compound, method, remark, result
P4/mmm FePt(001) on Fd-3m MgIn2S4(100), r2SCAN+rVV10 with HSE06 band edges, this method failed a lab check: a barrier's change between two metals on one substrate, electron Schottky barrier 0.39 eV; hole Schottky barrier 2.34 eV
F-43m ZnTe(110) on I4/m Ba2CaWO6(112), r2SCAN+rVV10, -, ideal work of separation (W_sep) 0.77 J m⁻²; d_min (film–substrate) 1.90 Å; potential step due to the interface dipole 0.89 eV
As2Te3(001) [C2/m] on ZnF2(100) [P42/mnm], r2SCAN+rVV10, -, ideal work of separation (W_sep) 0.23 J m⁻²; d_min (film–substrate) 2.95 Å; potential step due to the interface dipole -0.40 eV
Y(0001)/B-terminated ScB2(11−21) (aluminium diboride structure), r2SCAN+rVV10, -, separation work 3.96 J m⁻²; adhesion energy Wad (capped at twice the metal's surface energy) 2.42 J m⁻²; Young's contact angle 0 °; metal–substrate distance 1.65 Å
Ta2C(01-11) [P-3m1] on NdScO3(100) [Pnma], r2SCAN+rVV10, this method failed a lab check: work of separation, ideal work of separation (W_sep) 1.85 J m⁻²
Be3Y electrode on a-Al2O3, DFT-r2SCAN, a learned potential made the glass; this method failed a lab check: effective work function on HfO₂, effective metal work function 3.531 eV
Nb2AlC(0001) [P63/mmc] on CaCd2Sb2(0001) [P-3m1], r2SCAN+rVV10, -, d_min (film–substrate) 2.86 Å; potential step due to the interface dipole 0.89 eV
Y5Sn3 on AlN(0001), r2SCAN with HSE06 band edges, this method failed its lab check, electron Schottky barrier 2.14 eV; hole Schottky barrier 3.47 eV
VIr/diamond(001), DFT-r2SCAN, -, interfacial energy σ 4.12 J m⁻²
Ru3Tc electrode on a-ZrO2, r2SCAN with HSE06 band edges, a learned potential made the glass; doubtful, hole Schottky barrier 3.534 eV
HfW electrode on a-HfO2, DFT-r2SCAN, a learned potential made the glass, electrode work function (WF) after interface cleavage 3.561 eV; unrelaxed interfacial separation energy per unit area 3.554 J m⁻²
V2AlC(0001) [P63/mmc] on Ga2AsP(100) [P-4m2] [zincblende (110)], r2SCAN+rVV10, -, d_min (film–substrate) 2.29 Å; potential step due to the interface dipole 0.38 eV
NbN(100) [Fm-3m]/Cu2CdGeTe4(001) [I-42m] contact, r2SCAN+rVV10 with HSE06 band edges, this method failed a lab check: a barrier's change between two metals on one substrate, electron Schottky barrier 0.03 eV; hole Schottky barrier 0.50 eV
MoSeS/In2Se3-oct heterobilayer, r2SCAN+rVV10 with HSE06 band edges, -, conduction band offset of MoSeS with respect to In2Se3-oct 0.948 eV
crystalline NbTaC2 electrode on a-ZrO2, DFT-r2SCAN, a learned potential made the glass; this method failed its lab check, effective metal work function 3.940 eV
GaN channel with an a-Hf0.8Ti0.2O2 dielectric, r2SCAN with hybrid band edges, a learned potential made the glass, VBO (hole barrier) 1.183 eV